First-principles data

Cd2HgLa3 [P-3m1] / DFT-PBEsol / mean atomic volume 29 Å3/atom
gamma''-NbNi3 [I4/mmm] / DFT-PBEsol / K0 233 GPa